1. Hf2GaN in P6_3/mmc, #194: LAK mean atomic volume 16 Å³ per atom
2. ordered MgAsS2Br0.5Cl0.5 in Cm, #8: HSE06 mean atomic volume 23 Å³ per atom